DFT results

Within LDA, InSH (space group P-6m2, No. 187) (lattice parameters set to LaSH values) is found to have an average DOS within approximately ±0.2 eV of the Fermi level of 0.497 states/eV per atom and an avg. Fermi velocity vF of 4.756 10⁵ m/s. Within optB88-vdW, HfZrTa2N4 (space group Pmm2, No. 25) is found to have an average DOS within approximately ±0.2 eV of the Fermi level of 0.313 states/eV per atom. MoNi2Al (space group P4/mmm, No. 123) (under +1.5% shear between [110] and [001]) was studied in HSE06, where its average DOS within approximately ±0.2 eV of the Fermi level equals 0.597 states/eV per atom, its avg. Fermi velocity vF equals 4.519 10⁵ m/s, its E_strain equals 1.241 meV per atom and its shearing stress (τ) equals 2.208 GPa. Mn3Pt2 (space group P4/mmm, No. 123) (+1% axial strain in the [100] direction) was studied in r2SCAN (remark: not the ground state), where its average DOS within approximately ±0.2 eV of the Fermi level equals 0.365 states/eV per atom, its spin polarisation of the electronic states near the Fermi level equals -33.94 % and its maximum atom-resolved spin moment equals 4.192 μ_B. Within HSE06, Ti2V2CN3 (space group Cmmm, No. 65) is found to have an average DOS within approximately ±0.2 eV of the Fermi level of 0.281 states/eV per atom. Within SCAN+rVV10, Tl4GeBi2S (space group I-42m, No. 121) is found to have an average DOS within approximately ±0.2 eV of the Fermi level of 0.176 states/eV per atom. In3Sc2Au2Zn (space group P-4m2, No. 115) (lattice parameters set to Mg3Sc2Au2Zn values) was studied in r2SCAN+SOC, where its average DOS within approximately ±0.2 eV of the Fermi level equals 0.433 states/eV per atom. VPd2Au (space group P4/mmm) (+1.5% uniaxial strain along [100], other dimensions held) was studied in PBEsol, where its average DOS within approximately ±0.2 eV of the Fermi level equals 0.862 states/eV per atom, its avg. Fermi velocity vF equals 4.171 10⁵ m/s, its E_strain equals 3.411 meV per atom and its uniaxial stress σ (positive in tension) equals 4.677 GPa. MnSe2 (space group P-3m1) (on the lattice of MnS2) was studied in LDA (VWN), where its average DOS within approximately ±0.2 eV of the Fermi level equals 0.647 states/eV per atom, its avg. Fermi velocity vF equals 3.318 10⁵ m/s, its spin polarisation of the electronic states near the Fermi level equals -31.70 % and its maximum atom-resolved spin moment equals 2.286 μ_B. In the lab, unstrained MnSe2 (cubic, Pa-3) shows an ordered moment of 5 μB (for Mn, 4.2 K). Within r2SCAN, Cu3Al (space group Imm2, No. 44) (lattice parameters set to Ag3Al values) is found to have an average DOS within approximately ±0.2 eV of the Fermi level of 0.342 states/eV per atom and an avg. Fermi velocity vF of 8.746 10⁵ m/s. Within TASK, AuCu I (+2% axial strain in the [110] direction) is found to have an average DOS within approximately ±0.2 eV of the Fermi level of 0.268 states/eV per atom and an avg. Fermi velocity vF of 11.23 10⁵ m/s. Within r2SCAN, CoPdCu2N (space group P4/mmm, No. 123) (biaxially strained by -1.5% in the (001) plane) (remark: doubtful) is found to have an average DOS within approximately ±0.2 eV of the Fermi level of 0.307 states/eV per atom. SnPbSi2CGe3 (space group Cm, No. 8) was studied in r2SCAN+rVV10, where its average DOS within approximately ±0.2 eV of the Fermi level equals 0.075 states/eV per atom. Within r2SCAN, Sc2SnN (space group Immm) is found to have an average DOS within approximately ±0.2 eV of the Fermi level of 1.033 states/eV per atom and an avg. Fermi velocity vF of 2.733 10⁵ m/s. BaLa2O3 (space group P-3m1) was studied in HSEsol+SOC, where its average DOS within approximately ±0.2 eV of the Fermi level equals 0.249 states/eV per atom. Within WC, Au2AgIn2Sn (space group P-4m2, No. 115) ((001) biaxial strain, ε∥ = -2.25%, ε⊥ = 0) is found to have an average DOS within approximately ±0.2 eV of the Fermi level of 0.330 states/eV per atom. Within HSE06, Au2CuSbS4 (space group I-42m, No. 121) is found to have an average DOS within approximately ±0.2 eV of the Fermi level of 0.022 states/eV per atom. Within LDA (VWN), Pt2Zn4AlSi (space group P-6m2, No. 187) is found to have an average DOS within approximately ±0.2 eV of the Fermi level of 0.162 states/eV per atom. Within SCAN+rVV10, Ru2GeZn (space group P4/mmm, No. 123) is found to have an average DOS within approximately ±0.2 eV of the Fermi level of 0.947 states/eV per atom and an avg. Fermi velocity vF of 3.865 10⁵ m/s. Within r2SCAN, Ru6Ge2Si (space group P-6, No. 174) is found to have an average DOS within approximately ±0.2 eV of the Fermi level of 0.702 states/eV per atom. Ta2Hf5 (space group I4/mmm, No. 139) was studied in rMS-RPBEl, where its average DOS within approximately ±0.2 eV of the Fermi level equals 1.420 states/eV per atom. Within BLYP, MgHg3RhNi (space group C2/m, No. 12) is found to have an average DOS within approximately ±0.2 eV of the Fermi level of 0.448 states/eV per atom. Cd4SSe2Te (space group R3m) was studied in PBEsol, where its average DOS within approximately ±0.2 eV of the Fermi level equals 0.189 states/eV per atom. Within WC, Zn3Sc2Os (space group P4/mmm, No. 123) (lattice parameters set to Mg3Sc2Os values) is found to have an average DOS within approximately ±0.2 eV of the Fermi level of 0.419 states/eV per atom. Within BEEF-vdW, TiNbSi2As2 (space group P4mm) is found to have an average DOS within approximately ±0.2 eV of the Fermi level of 0.318 states/eV per atom. LaAu2AgAl2 (space group P-3m1, No. 164) (lattice parameters set to SrAu2AgAl2 values) was studied in r2SCAN+SOC, where its average DOS within approximately ±0.2 eV of the Fermi level equals 0.460 states/eV per atom. Sc4PdHg (space group P4/mmm) was studied in r2SCAN+rVV10, where its average DOS within approximately ±0.2 eV of the Fermi level equals 1.335 states/eV per atom. Ni2SnSb (space group R-3m) was studied in LDA, where its average DOS within approximately ±0.2 eV of the Fermi level equals 0.612 states/eV per atom and its avg. Fermi velocity vF equals 7.695 10⁵ m/s. Within LDA, Y2Ti2GeSi (space group P4mm, No. 99) is found to have an average DOS within approximately ±0.2 eV of the Fermi level of 1.104 states/eV per atom. Within r2SCAN, TaSi2C3 (space group P3m1) is found to have an average DOS within approximately ±0.2 eV of the Fermi level of 0.346 states/eV per atom, an isotropic shear modulus μ (Hill approximation) of 116.6 GPa, a Hill Young's modulus EH of 296.5 GPa, an elastic constant C11 of 437.5 GPa, an elastic constant C12 of 114.6 GPa and an elastic constant C13 of 97.80 GPa. Cu2ZrP2 (space group P-3m1, No. 164) (+4.5% axial strain in the [0001] direction) was studied in PBEsol, where its average DOS within approximately ±0.2 eV of the Fermi level equals 0.173 states/eV per atom, its E_strain equals 17.31 meV per atom and its uniaxial stress σ (positive in tension) equals 8.105 GPa. Within revTPSS, Ta3Al5 (space group Cmmm, No. 65) is found to have an average DOS within approximately ±0.2 eV of the Fermi level of 0.488 states/eV per atom.